[r2SCAN+U] Cu2NiO4 in C2/c: G = 65 GPa, elastic modulus = 170 GPa
[DFT (r2SCAN)] CoTi3TaO10 in C2/m: G = 71 GPa, elastic modulus = 189 GPa
[r2SCAN+rVV10] Pb9TiO11 in #75: G = 20 GPa, elastic modulus = 49 GPa
[DFT (r2SCAN)] SrAgScTeO6 in #7: G = 76 GPa, elastic modulus = 196 GPa
[DFT (r2SCAN)] Hf3O5F2 in #2: G = 66 GPa, elastic modulus = 170 GPa
[DFT (r2SCAN)] NiGeSb2 in #14: G = 52 GPa, elastic modulus = 131 GPa
[DFT (r2SCAN)] Cu15Si4 in #220: G = 62 GPa, elastic modulus = 166 GPa
[DFT (r2SCAN)] LiCa2Mg2AlN4 in #2: G = 82 GPa, elastic modulus = 197 GPa
[r2SCAN+rVV10] Sn2O2Br in #139: G = 28 GPa, elastic modulus = 73 GPa
[r2SCAN+rVV10] CsScO2 in P63/mmc: G = 57 GPa, elastic modulus = 145 GPa
[r2SCAN+rVV10] In2Ga4Al2SbAs7 in #6: G = 39 GPa, elastic modulus = 97 GPa
[DFT (r2SCAN)] V4Si2C in Pbam: G = 125 GPa, elastic modulus = 312 GPa
[DFT (r2SCAN)] Ag3SiO4 in #218: G = 22 GPa, elastic modulus = 63 GPa
[r2SCAN+U] Sc3MoO6 in #206: G = 78 GPa, elastic modulus = 205 GPa
[r2SCAN+U] SrNiTeO6 in P312: G = 55 GPa, elastic modulus = 141 GPa
[DFT (r2SCAN)] Ti17S20 in R3m: G = 72 GPa, elastic modulus = 174 GPa